When a sheet of GeS (biaxial strain ε∥ = -1.2%) is calculated with PBE, the orientationally averaged effective hole mass (harmonic average) is 0.353 m₀, the energy relative to the unstrained structure is 1.818 meV/atom and the avg. in-plane σ2D (tension > 0) is -0.601 N/m.